Calculated properties

crystal & case & method & remark & result \\
\hline
H₃PO₄-assisted attack of water on SiF₃-OTi(OH)₃ (a cluster representing titanium silicate) that breaks the Si–O bond in aqueous solution & 3 added explicit waters, c(etchant) = 1 mol/L, associative path instead of the lowest path located & ωB97M-V/SMD//B3LYP-D4 & this method missed its lab check; the metal has fewer neighbors than in many solids, so may react far more easily than its film; the metal may hold too few waters; forms with a further bridge, which can be much lower, were left out & Gibbs free energy barrier at 25 °C (largest rise from the reactants or any preceding minimum) 55.2 kJ/mol \\
H₃O⁺-driven hydrolytic Si–C bond breaking in aqueous solution for Si(OH)₃–CF₃, a cluster model of an unexposed or plasma-treated low-k film & 3 added explicit waters, c(etchant) = 1 mol/L, associative path instead of the lowest path located & r2SCAN-D4/SMD//B3LYP-D4 & this method missed its lab check; probably too high, as the hydronium must stay beside the bond & Gibbs free energy barrier at 25 °C (largest rise from the reactants or any preceding minimum) 152.1 kJ/mol \\
the aqueous cleavage of the Si-O bond of SiF3-OSiH3 (a cluster model of SiO2) by HF & no further explicit waters, etchant at 1 mol/L, associative path & DLPNO-CCSD(T)/CBS//B3LYP-D4 plus ωB97M-V/SMD solvation & this method missed its lab check & Gibbs free energy barrier at 25 °C (largest rise from the reactants or any preceding minimum) 114.6 kJ/mol; log10 of the reaction rate per bond in 1/s from the Eyring equation at 25 °C with 1 M etchant -7.3 \\
Si–O bond cleavage in SiF₃-OHf(OH)₃ (hafnium silicate cluster model) by HF with H₃O⁺ in aqueous solution & associative mechanism, 3 additional explicit waters, preformed etchant complex at 1 mol/L & LC-ωPBE-D3(BJ)/SMD//B3LYP-D4 & this method missed its lab check; the metal has fewer neighbors than in many solids, so may react far more easily than its film; the metal may hold too few waters; forms with a further bridge, which can be much lower, were left out & Gibbs free energy barrier at 25 °C (largest rise from the reactants or any preceding minimum) 40.0 kJ/mol; lg(k/s⁻¹) per bond from Eyring theory at 25 °C and c(preassociated etchant) = 1 mol/L 5.8 \\
hydrolysis of the Nb–O bond in the Nb₂O₅ cluster model NbO(OH)₂-ONbO(OH)₂ by H2O in aqueous solution & extra explicit H2O: 3, medium: pure water, reaction: hydrolysis & r2SCAN-D4/SMD//B3LYP-D4 & this method missed its lab check; the metal has fewer neighbors than in many solids, so may react far more easily than its film; the metal may hold too few waters; ωB97M-V's barriers on metals are below measured ones; forms with a further bridge, which can be much lower, were left out & Gibbs free energy barrier at 25 °C (largest rise from the reactants or any preceding minimum) 37.4 kJ/mol; log10 of the per-bond transition state theory rate in s⁻¹ at 25 °C in pure H2O 6.2 \\
aqueous hydrolysis of the silicon model compound SiH(SiH₃)₂-SiH₃ at the Si-Si bond & model with 4 extra explicit waters, reacting directly in pure water without forming an adduct & r2SCAN-D4/SMD//B3LYP-D4 & this method missed its lab check & Gibbs free energy barrier at 25 °C (largest rise from the reactants or any preceding minimum) 140.7 kJ/mol; log10 of the per-bond transition state theory rate in s⁻¹ at 25 °C in pure H2O -11.9 \\
the aqueous cleavage of the Si-O bond of SiF3-OTi(OH)3 (a cluster model of a silicate of Ti) by HF & 3 further explicit waters, etchant at 1 mol/L, associative path & PBE0-D3(BJ)/SMD//B3LYP-D4 & this method missed its lab check; the metal has fewer neighbors than in many solids, so may react far more easily than its film; the metal may hold too few waters; forms with a further bridge, which can be much lower, were left out & Gibbs free energy barrier at 25 °C (largest rise from the reactants or any preceding minimum) 44.7 kJ/mol; log10 of the reaction rate per bond in 1/s from the Eyring equation at 25 °C with 1 M etchant 5.0 \\
Si-Si bond of Si(OH)₂-Si on an edge of an H-terminated ten-atom silicon cluster (a (100) surface model), oxidized by H₂O₂ in the presence of HCl in water & multi-step oxidation pathway, 3 extra explicit waters, 1 mol L⁻¹ pre-associated etchant & LC-ωPBE-D3(BJ)/SMD//B3LYP-D4 & this method missed its lab check & Gibbs free energy barrier at 25 °C (largest rise from the reactants or any preceding minimum) 115.8 kJ/mol; lg(k/s⁻¹) per bond from Eyring theory at 25 °C and c(preassociated etchant) = 1 mol/L -7.5 \\
Ge(GeH₃)₂(OH)-GeH₃ as a germanium cluster model, Ge-Ge bond oxidized by CH3CO3H(aq) with HF(aq) & multi-step oxidation pathway, 3 extra explicit waters, 1 mol L⁻¹ pre-associated etchant & r2SCAN-D4/SMD//B3LYP-D4 & this method missed its lab check; ωB97M-V's barriers for Ge and SiGe are far above those from measured etch rates & Gibbs free energy barrier at 25 °C (largest rise from the reactants or any preceding minimum) 62.8 kJ/mol; lg(k/s⁻¹) per bond from Eyring theory at 25 °C and c(preassociated etchant) = 1 mol/L 1.8 \\
Si(SiH₃)₂F-H + H₃O⁺ (aq), acid hydrolysis of the Si-H bond (Si cluster) & 3 additional explicit H₂O, etchant at 1 mol L⁻¹, associative reaction path & LC-ωPBE-D3(BJ)/SMD//B3LYP-D4 & this method missed its lab check; probably too high, as the hydronium must stay beside the bond & Gibbs free energy barrier at 25 °C (largest rise from the reactants or any preceding minimum) 109.7 kJ/mol; log10 of the reaction rate per bond in 1/s from the Eyring equation at 25 °C with 1 M etchant -6.4 \\
SiH₂(OH)-SiF₃ + HO₂⁻ reaction in water (Si–Si bond oxidation, silicon cluster model) & extra explicit H2O: 3, etchant: 1 mol/L, reaction type: multistep oxidation & ωB97M-V/SMD//B3LYP-D4 & this method missed its lab check; counts from a minimum that may not be reached & free energy of activation ΔG_act (25 °C, max. rise from reactants or any prior minimum, even off-path) 65.1 kJ/mol; log10 of the reaction rate per bond in 1/s from the Eyring equation at 25 °C with 1 M etchant 1.4 \\
oxidation of the Ge–Si bond in GeH(SiH₃)(OH)-SiH₃ (a cluster model of SiGe) by aqueous H₂O₂ in the presence of HCl & multi-step oxidation pathway, 3 extra explicit waters, 1 mol L⁻¹ pre-associated etchant & LC-ωPBE-D3(BJ)/SMD//B3LYP-D4 & this method missed its lab check; ωB97M-V's barriers for Ge and SiGe are far above those from measured etch rates & Gibbs free energy barrier at 25 °C (largest rise from the reactants or any preceding minimum) 116.1 kJ/mol; lg(k/s⁻¹) per bond from Eyring theory at 25 °C and c(preassociated etchant) = 1 mol/L -7.5 \\
aqueous-phase Si–Si bond scission in the Si(SiH₃)₂F-SiH₃ cluster model of Si through acid hydrolysis by H₃O⁺ & 3 additional explicit waters, etchant concentration 1 mol/L, direct mechanism with no adduct formation, alternative to the lowest-energy path located & PBE0-D3(BJ)/SMD//B3LYP-D4 & this method missed its lab check; probably too high, as the hydronium must stay beside the bond & Gibbs free energy barrier at 25 °C (largest rise from the reactants or any preceding minimum) 164.5 kJ/mol \\
H₃PO₄-mediated Si–O bond scission in the SiGe model cluster SiH(GeH₃)₂-OH in water & 1 M etchant, +3 explicit H2O, direct reaction, no adduct formed & LC-ωPBE-D3(BJ)/SMD//B3LYP-D4 & this method missed its lab check & Gibbs free energy barrier at 25 °C (largest rise from the reactants or any preceding minimum) 53.3 kJ/mol; log10 of the reaction rate per bond in 1/s from the Eyring equation at 25 °C with 1 M etchant 3.4 \\
the aqueous cleavage of the Zr-O bond of Zr(OH)3-OZr(OH)3 (a cluster model of ZrO2) by F⁻ & 2 further explicit waters, etchant at 1 mol/L, a path on which the metal first binds the new group & r2SCAN-D4/SMD//B3LYP-D4 & this method missed its lab check; the metal has fewer neighbors than in many solids, so may react far more easily than its film; the metal may hold too few waters; ωB97M-V's barriers on metals are below measured ones; forms with a further bridge, which can be much lower, were left out & Gibbs free energy barrier at 25 °C (largest rise from the reactants or any preceding minimum) 49.1 kJ/mol; log10 of the reaction rate per bond in 1/s from the Eyring equation at 25 °C with 1 M etchant 4.2 \\
the aqueous cleavage of the Si-Si bond of SiH(OH)-Si on an edge of a ten-atom cage cut from silicon and capped with H, as on a (100) face (a cluster model of silicon) by acid hydrolysis with H3O⁺ & 3 further explicit waters, etchant at 1 mol/L, an alternative to the lowest path found, direct path with no adduct & PBE0-D3(BJ)/SMD//B3LYP-D4 & this method missed its lab check; probably too high, as the hydronium must stay beside the bond & Gibbs free energy barrier at 25 °C (largest rise from the reactants or any preceding minimum) 141.3 kJ/mol \\
oxidation in aqueous solution of the Si-Si bond in Si(OH)-Si at a corner atom of a ten-silicon-atom cage capped with H, mimicking a (111) face, by ClO⁻ ions & one-step oxidation pathway at c_etchant = 1 M, model with 3 additional explicit H₂O & LC-ωPBE-D3(BJ)/SMD//B3LYP-D4 & this method missed its lab check; only the oxidant's O transfer was searched, and its Cl transfer may be much faster & Gibbs free energy barrier at 25 °C (largest rise from the reactants or any preceding minimum) 47.5 kJ/mol; log10 of the reaction rate per bond in 1/s from the Eyring equation at 25 °C with 1 M etchant 4.5 \\
aqueous acid attack by H₃O⁺ on cluster-modeled SiO₂ (Si(OSiH₃)(OH)₂-OH) with hydrolytic Si-O bond rupture & 3 additional explicit H₂O, etchant at 1 mol L⁻¹, associative reaction path & r2SCAN-D4/SMD//B3LYP-D4 & this method missed its lab check; probably too high, as the hydronium must stay beside the bond & Gibbs free energy barrier at 25 °C (largest rise from the reactants or any preceding minimum) 66.2 kJ/mol; log10 of the reaction rate per bond in 1/s from the Eyring equation at 25 °C with 1 M etchant 1.2 \\
Si–O bond cleavage in Si(OH)₂F-OSi(OH)₃ (a cluster model of SiO₂) by HF₂⁻ in aqueous solution & 6 added explicit waters, c(etchant) = 1 mol/L, associative path instead of the lowest path located & r2SCAN-D4/SMD//B3LYP-D4 & this method missed its lab check & Gibbs free energy barrier at 25 °C (largest rise from the reactants or any preceding minimum) 49.7 kJ/mol \\
hydrolysis of the Hf–O bond in the HfO₂ cluster model Hf(OH)₃-OHf(OH)₃ by H2O in aqueous solution & extra explicit H2O: 2, medium: pure water, reaction: hydrolysis & LC-ωPBE-D3(BJ)/SMD//B3LYP-D4 & this method missed its lab check; the metal has fewer neighbors than in many solids, so may react far more easily than its film; the metal may hold too few waters; ωB97M-V's barriers on metals are below measured ones; forms with a further bridge, which can be much lower, were left out & Gibbs free energy barrier at 25 °C (largest rise from the reactants or any preceding minimum) 51.6 kJ/mol; log10 of the per-bond transition state theory rate in s⁻¹ at 25 °C in pure H2O 3.8 \\
aqueous acid attack by H₃O⁺ on cluster-modeled SiO₂ (Si(OSiH₃)F₂-OSiH₃) with hydrolytic Si-O bond rupture & 2 added explicit waters, c(etchant) = 1 mol/L, associative path instead of the lowest path located & ωB97M-V/C-PCM//B3LYP-D4 & this method missed its lab check; probably too high, as the hydronium must stay beside the bond & Gibbs free energy barrier at 25 °C (largest rise from the reactants or any preceding minimum) 94.2 kJ/mol \\
the aqueous cleavage of the Al-P bond of Al(OH)2(H2O)-PH2 (a cluster model of AlP) by water & 3 further explicit waters, in pure water, hydrolysis & DLPNO-CCSD(T)/CBS//B3LYP-D4 plus ωB97M-V/SMD solvation & this method missed its lab check; the metal has fewer neighbors than in many solids, so may react far more easily than its film; the metal may hold too few waters; ωB97M-V's barriers on metals are below measured ones & Gibbs free energy barrier at 25 °C (largest rise from the reactants or any preceding minimum) 51.4 kJ/mol; log10 of the per-bond transition state theory rate in s⁻¹ at 25 °C in pure H2O 3.8 \\
the aqueous cleavage of the Si-O bond of Si(OH)3-OGe(OH)3 (a cluster model of SiGe's oxide) by two HF & 3 further explicit waters, etchant at 1 mol/L, its parts already together, associative path & ωB97M-V/C-PCM//B3LYP-D4 & this method missed its lab check; a lower path may exist & Gibbs free energy barrier at 25 °C (largest rise from the reactants or any preceding minimum) 57.8 kJ/mol; lg(k/s⁻¹) per bond from Eyring theory at 25 °C and c(preassociated etchant) = 1 mol/L 2.7 \\
hydrolysis of the Zr–O bond in the ZrO₂ cluster model Zr(OH)₃-OZr(OH)₃ by H2O in aqueous solution & extra explicit H2O: 6, medium: pure water, reaction: hydrolysis & ωB97M-V/SMD//B3LYP-D4 & this method missed its lab check; the metal has fewer neighbors than in many solids, so may react far more easily than its film; the metal may hold too few waters; ωB97M-V's barriers on metals are below measured ones; forms with a further bridge, which can be much lower, were left out & Gibbs free energy barrier at 25 °C (largest rise from the reactants or any preceding minimum) 46.2 kJ/mol; log10 of the per-bond transition state theory rate in s⁻¹ at 25 °C in pure H2O 4.7 \\